DFT results

Calculations on SiGe (space group R-3m, rhombohedral) (+2% [11-20] uniaxial strain, lateral dimensions fixed) with DFT-PBEsol yield an energy difference ΔE with respect to the unstrained lattice of 4.171 meV per atom and a tension-positive uniaxial stress of 3.096 GPa. Calculations on Ca2CoAg (space group P4/mmm, tetragonal) ((001)-plane biaxial strain: +2%, cell clamped out of plane) with MACE-MPA-0 (machine-learned potential) yield an energy difference ΔE with respect to the unstrained lattice of 4.600 meV per atom and an average in-plane stress (σxx + σyy)/2 (tensile > 0) of 1.493 GPa. With PET-MAD-S 1.6+D3(BJ) (machine-learned potential), we obtain for SnSSe (space group P-3m1, trigonal) ((0001) biaxial strain, ε = +0.5%) an energy difference ΔE with respect to the unstrained lattice of 0.560 meV per atom and an average in-plane stress (σxx + σyy)/2 (tensile > 0) of 0.726 GPa. Calculations on Cs4ClBr3 (space group Cmmm) (-1.5% biaxial strain in the (001) plane, other dimensions held) with PET-MAD-S 1.6 (machine-learned potential) yield an energy difference ΔE with respect to the unstrained lattice of 2.169 meV per atom and an average in-plane stress (σxx + σyy)/2 (tensile > 0) of -0.613 GPa. Calculations on LiFeC2O6 (space group R32, rhombohedral) (uniaxial strain ε = +0.75% along [0001]) with PET-OMat-S (machine-learned potential) yield an energy difference ΔE with respect to the unstrained lattice of 0.210 meV per atom and a tension-positive uniaxial stress of 0.866 GPa. Calculations on A15 V3Pt (space group Pm-3n, cubic) ((110) biaxial strain, ε = +1.5%) with MEAM (force field) yield an energy difference ΔE with respect to the unstrained lattice of 4.558 meV per atom and an average in-plane stress (σxx + σyy)/2 (tensile > 0) of 3.497 GPa. With DFT-PBE, we obtain for cubic BaZrO3 (space group Pm-3m, cubic) ((110) biaxial strain, ε = +1.6%) an energy difference ΔE with respect to the unstrained lattice of 6.662 meV per atom and an average in-plane stress (σxx + σyy)/2 (tensile > 0) of 4.484 GPa. With PET-OMat-S+D3(BJ) (machine-learned potential), we obtain for InGa2Al3N6 (space group P3m1, trigonal) ((10-10)-plane biaxial strain: -2.4%, cell clamped out of plane) an energy difference ΔE with respect to the unstrained lattice of 18.81 meV per atom and an average in-plane stress (σxx + σyy)/2 (tensile > 0) of -11.39 GPa. Calculations on HfPtSi (space group F-43m, cubic) (uniaxial strain ε = +2% along [001]) with PET-OMAD-S+D3(BJ) (machine-learned potential) yield an energy difference ΔE with respect to the unstrained lattice of 3.175 meV per atom and a tension-positive uniaxial stress of 2.795 GPa. With DFT-PBE, we obtain for cubic perovskite RbZnF3 (+1.5% shear deformation between [110] and [001]) an energy difference ΔE with respect to the unstrained lattice of 0.386 meV per atom and a τ of 0.554 GPa. Calculations on InGaO3 (space group R32, rhombohedral) ((0001) biaxial strain, ε = +1%) with DFT-PBEsol yield an energy difference ΔE with respect to the unstrained lattice of 2.409 meV per atom and an average in-plane stress (σxx + σyy)/2 (tensile > 0) of 3.664 GPa. Calculations on ZnMn2Se4 (space group Fd-3m, cubic) ((001) biaxial strain, ε = +2.4%) with MACE-MPA-0 (machine-learned potential) yield an energy difference ΔE with respect to the unstrained lattice of 3.933 meV per atom and an average in-plane stress (σxx + σyy)/2 (tensile > 0) of 1.185 GPa. Calculations on Sr6GaN5 (space group P63/mcm, hexagonal) ((0001) biaxial strain, ε = +2%) with SevenNet-l3i5+D3(BJ) (machine-learned potential) yield an energy difference ΔE with respect to the unstrained lattice of 7.019 meV per atom and an average in-plane stress (σxx + σyy)/2 (tensile > 0) of 2.668 GPa. With EAM (force field), we obtain for Pt2CuAl (space group P4/mmm, tetragonal) ((100) biaxial strain, ε = +0.5%) an energy difference ΔE with respect to the unstrained lattice of 0.415 meV per atom and an average in-plane stress (σxx + σyy)/2 (tensile > 0) of 0.944 GPa. Calculations on Zn5S3Te2 (space group R3m, rhombohedral) (uniaxial strain ε = -3% along [11-20]) with DFT-PBEsol yield an energy difference ΔE with respect to the unstrained lattice of 5.878 meV per atom and a tension-positive uniaxial stress of -2.543 GPa. Calculations on BaSrZr2O6 (space group Cmcm, orthorhombic) ((001) biaxial strain, ε = -0.8%) with rigid-ion Morse (force field) yield an energy difference ΔE with respect to the unstrained lattice of 2.076 meV per atom and an average in-plane stress (σxx + σyy)/2 (tensile > 0) of -2.878 GPa. Calculations on MgZn2HgSe4 (space group Pmm2, orthorhombic) ((001) biaxial strain, ε = +0.5%) with MACE-MPA-0 (machine-learned potential) yield an energy difference ΔE with respect to the unstrained lattice of 0.201 meV per atom and an average in-plane stress (σxx + σyy)/2 (tensile > 0) of 0.244 GPa. With WC, we obtain for Mg3CdO4 (space group Pm-3m, cubic) ((110) biaxial strain, ε = -1%) an energy difference ΔE with respect to the unstrained lattice of 2.078 meV per atom and an average in-plane stress (σxx + σyy)/2 (tensile > 0) of -3.186 GPa. With DFT-PBE, we obtain for TiO2-II (space group Pbcn, orthorhombic) ((010) biaxial strain, ε = +1%) an energy difference ΔE with respect to the unstrained lattice of 2.293 meV per atom and an average in-plane stress (σxx + σyy)/2 (tensile > 0) of 3.536 GPa. With WC, we obtain for α-quartz SiO2 (space group P3221) (-1% biaxial strain in the (0001) plane) an energy difference ΔE with respect to the unstrained lattice of 0.690 meV per atom and an average in-plane stress (σxx + σyy)/2 (tensile > 0) of -0.788 GPa. With DFT-HSE06, we obtain for ZrTiO4 (space group P2/c, monoclinic) ((010) biaxial strain, ε = +2%) (remark: doubtful: it includes the strain energy of another functional's geometry) an energy difference ΔE with respect to the unstrained lattice of 6.851 meV per atom. With DFT-r2SCAN, we obtain for GaBP2 (space group R3m, rhombohedral) ((0001) biaxial strain, ε = -3%) an energy difference ΔE with respect to the unstrained lattice of 24.38 meV per atom and an average in-plane stress (σxx + σyy)/2 (tensile > 0) of -8.637 GPa. Calculations on La3YO6 (space group Cm, monoclinic) ((001) biaxial strain, ε = -2%) with PET-OMat-S (machine-learned potential) yield an energy difference ΔE with respect to the unstrained lattice of 9.244 meV per atom and an average in-plane stress (σxx + σyy)/2 (tensile > 0) of -4.802 GPa. With CHGNet 0.3.0 (machine-learned potential), we obtain for LiMg (space group P-6m2, hexagonal) ((10-10) biaxial strain, ε = +1.5%) an energy difference ΔE with respect to the unstrained lattice of 0.961 meV per atom and an average in-plane stress (σxx + σyy)/2 (tensile > 0) of 0.504 GPa. With DFT-PBE, we obtain for TiWO5 (space group Amm2, orthorhombic) ((010) biaxial strain, ε = +2.4%) an energy difference ΔE with respect to the unstrained lattice of 19.21 meV per atom and an average in-plane stress (σxx + σyy)/2 (tensile > 0) of 9.490 GPa. Calculations on α-Si3N4 (space group P31c, trigonal) ((0001)-plane biaxial strain: +2.4%, cell clamped out of plane) with GFN1-xTB (tight binding) yield an energy difference ΔE with respect to the unstrained lattice of 17.10 meV per atom and an average in-plane stress (σxx + σyy)/2 (tensile > 0) of 9.654 GPa. Calculations on VWSi4 (space group Cmmm, orthorhombic) (uniaxial strain ε = -1% along [100]) with PET-OMAD-S (machine-learned potential) yield an energy difference ΔE with respect to the unstrained lattice of 1.627 meV per atom and a tension-positive uniaxial stress of -4.042 GPa. Calculations on CaCdGeP2 (space group P63mc, hexagonal) (uniaxial strain ε = +1% along [11-20]) with DFT-PBEsol yield an energy difference ΔE with respect to the unstrained lattice of 0.283 meV per atom and a tension-positive uniaxial stress of 0.511 GPa. With PET-MAD-S 1.6 (machine-learned potential), we obtain for Al6MoO12 (space group R-3) (+2.25% shear strain between [11-20] and [1-100]) an energy difference ΔE with respect to the unstrained lattice of 1.840 meV per atom and a τ of 2.905 GPa. With EAM (force field), we obtain for NiAgCu2 (space group P21/m) (-1% biaxial strain in the (010) plane) an energy difference ΔE with respect to the unstrained lattice of 1.395 meV per atom and an average in-plane stress (σxx + σyy)/2 (tensile > 0) of -1.663 GPa. With MACE-MPA-0 (machine-learned potential), we obtain for NaLiTi2O4 (space group C2/m, monoclinic) ((001) biaxial strain, ε = -2%) an energy difference ΔE with respect to the unstrained lattice of 6.872 meV per atom and an average in-plane stress (σxx + σyy)/2 (tensile > 0) of -5.487 GPa. With rev-vdW-DF2, we obtain for PtSeTe (space group P3m1, trigonal) ((10-10)-plane biaxial strain: -3.6%, cell clamped out of plane) (remark: doubtful) an energy difference ΔE with respect to the unstrained lattice of 32.46 meV per atom.